Calculated properties

CH3Cl adsorbate on Mo(111) by rev-vdW-DF2 → shortest Cl-Mo distance (adsorbate Cl, surface Mo) 2.61 Å, intra-adsorbate C–H bond length 1.09 Å, intra-adsorbate C–Cl bond length 1.82 Å